## Ba3SrZr2O8 (space group Amm2)
r2SCAN results
remark: doubtful
direction-averaged hole mass m<sub>h</sub> (harmonic mean): 1.988 m0